Simulation summary

formula  space group  case  method  theoretical band gap [eV]  experiment
orthorhombic Al<sub>3</sub>P<sub>2</sub>As  Imm2  -  HSE06 hybrid DFT  2.18  -
Ga2Al5P7  R3m  on the lattice of Ga2Al5As7  HSE06 hybrid DFT  2.32  -
ScRuIn  I4mm  -  PBEsol+DMFT  0.00  -
Tl3VO4  Imm2  +1.5% uniaxial strain along [100]  HSE06 hybrid DFT  3.35  -
GaNbO4  P21212  on the lattice of AlNbO4  evGW0@r²SCAN  3.85  -
trigonal ordered Mg<sub>0.5</sub>Zn<sub>0.5</sub>S  P3m1  (0001) plane strained biaxially by -1.2%  HSE06 hybrid DFT  3.74  -
wurtzite CdSe  P63mc  -  HSE06 hybrid DFT  1.57  band gap 1.73 eV (bulk)
rhombohedral Rh<sub>2</sub>Cu<sub>3</sub>  R-3m  lattice parameters set to Au<sub>2</sub>Cu<sub>3</sub> values  HSE06 hybrid DFT  0.00  -